Computed values

Compound  System  Theory  Remark  log10 of the ZPE-corrected reverse rate constant in s⁻¹ at 125 °C  log10 of the ZPE-corrected reverse rate constant in s⁻¹ at 400 °C
an O vacancy near the interface of amorphous La2O3 on amorphous SiO2  1.2 Å into the amorphous SiO2 from interface 1, total charge 0, reaction: Si-Si + H2O → Si-OH + H-Si  HISS + transition-state theory with a kT/h prefactor  one path at one site in one model; a route with other bond changes is lower; not checked against measurements  -30.1  -12.3
N vacancy near the heterointerface of Al0.25Ga0.75N grown pseudomorphically on GaN(0001)  4.2 Å into the GaN from interface 1, the Ga face, (0001), of GaN against Al0.25Ga0.75N, total charge +2, reaction: H in the N vacancy → the vacancy + H on a nearby anion  HSE06 + transition-state theory with a kT/h prefactor  one path at one site in one model; the products have a lower arrangement; not checked against measurements  3.4  7.5
V_O near the a-SiO2/β-Ga2O3(-201) interface  0.4 Å into the amorphous SiO2 from interface 1, total charge +2, reaction: H in the O vacancy + H on a nearby anion → the vacancy + H2  r²SCAN + transition-state theory with a kT/h prefactor  one path at one site in one model; an end point may not be fully relaxed; more than one step, with one saddle converged; the products have a lower arrangement; not checked against measurements  -0.8  5.1
Si dangling bond back-bonded to three O atoms near the interface of SiO2 on Si0.75Ge0.25(110) strained to Si  4.3 Å into the amorphous SiO2 from interface 2, total charge 0, reaction: Si-H + HCl → Si-Cl + H2  HSE06 + transition-state theory with a kT/h prefactor  one path at one site in one model; an end point may not be fully relaxed; not checked against measurements  -19.5  -6.0
a Si dangling bond (backed by two Si and one O) near the interface of SiO2 on Si(001)  1.2 Å into the Si from interface 1, total charge 0, reaction: Si• + NH3 → Si-NH2 + H  HSE06 + transition-state theory with a kT/h prefactor  one path at one site in one model; the bonds that change differ from those named; the released atom ends up bonded, not free; only one step of a longer route, starting from an intermediate; the products have a lower arrangement; not checked against measurements  9.0  10.8
O vacancy near the HfO2/SiO2/Si0.75Ge0.25(001) interface (Si0.75Ge0.25 strained to Si)  2.6 Å into the amorphous SiO2 from interface 1, the upper (001) face of Si0.75Ge0.25 against SiO2, total charge 0, reaction: among the atoms of Si-Si + HF, a step that breaks F-H and forms Hf-O, O-Hf, Si-H and Si-F  r²SCAN+rVV10 + transition-state theory with a kT/h prefactor  one path at one site in one model; a more direct path may be much lower; not checked against measurements  -41.4  -19.0
a Ge dangling bond (backed by three Ge) near the interface of Al2O3 on Ge(001)  0.6 Å into the Ge from interface 2, the lower (001) face of Ge against Al2O3, total charge -1, reaction: Ge-H + H in a bond of the channel → bare Ge + H2  r²SCAN + transition-state theory with a kT/h prefactor  one path at one site in one model; the bonds that change differ from those named; the products have a lower arrangement; not checked against measurements  0.0  5.5
O vacancy near the a-Al2O3/ZnO(11-20) interface  5.3 Å into the amorphous Al2O3 from interface 1, total charge +2, reaction: H in the O vacancy + H on a nearby anion → the vacancy + H2  r²SCAN + transition-state theory with a kT/h prefactor  one path at one site in one model; not checked against measurements  2.0  6.7
C₃≡Si• centre near the nitrided SiO2/4H-SiC interfaces on the polar faces  0.7 Å into the 4H-SiC from interface 1, the Si face, (0001), of 4H-SiC against nitrided SiO2, total charge 0, reaction: Si• + NH3 → Si-NH2 + H  LC-ωPBE + transition-state theory with a kT/h prefactor  one path at one site in one model; the bonds that change differ from those named; not checked against measurements  5.9  9.0